Simulation summary

Crystal & System & Theory & Zero-point correction to the co-adsorption energy of both molecules before reaction [eV] \\
\hline
bare α-quartz SiO2(0001), closed by siloxane bridges & etch step (*O)4Si + HF(g) + H2O(g) → (*O)3SiF + *OH + H2O(g) (HF breaking the Si-O back bond, with H2O as the proton's relay), 1.44 nm² cell & r2SCAN+rVV10 & 0.17 \\